Task: estimate the HSE result for the (La<sub>Hf</sub>–H<sub>i</sub>) defect complex in m-HfO<sub>2</sub> (total spin moment of 0 μB in the 0 charge state and 1 μB in the -1 charge state) (remark: one charge is never the lowest (negative U); from an extrapolated curve; such values missed their lab check).
Answer: relaxation energy (charge -1, from the geometry of charge 0) 0.76 eV and Huang Rhys factor (charge -1, from the geometry of charge 0) 20

Q: What does r²SCAN give for the point defect N<sub>Si</sub> in beta-Si<sub>3</sub>N<sub>4</sub> (total spin moment of 1 μB in the -4 charge state and 0 μB in the -5 charge state) (remark: one charge is never the lowest (negative U); the same atoms are lower as another defect; an unsure charge correction; such values missed their lab check)?
A: The relaxation energy (charge -4, from the geometry of charge -5) is 1.37 eV, the Huang Rhys factor (charge -4, from the geometry of charge -5) is 32, the effective phonon energy (charge -4, along the -4/-5 configuration coordinate) is 39 meV, the relaxation energy (charge -5, from the geometry of charge -4) is 1.21 eV, the Huang Rhys factor (charge -5, from the geometry of charge -4) is 26 and the effective phonon energy (charge -5, along the -4/-5 configuration coordinate) is 41 meV.

Q: What does HISS give for a vacancy of Si next to interstitial F in diamond cubic Si in Fd-3m (net spin 1 μB at charge 0 and 2 μB at charge -1) (remark: the spin is unsure; such values missed their lab check)?
A: The relaxation energy (charge 0, from the geometry of charge -1) is 0.02 eV, the Huang Rhys factor (charge 0, from the geometry of charge -1) is 1.8, the effective phonon energy (charge 0, along the 0/-1 configuration coordinate) is 13 meV, the relaxation energy (charge -1, from the geometry of charge 0) is 0.27 eV, the Huang Rhys factor (charge -1, from the geometry of charge 0) is 20 and the effective phonon energy (charge -1, along the 0/-1 configuration coordinate) is 13 meV.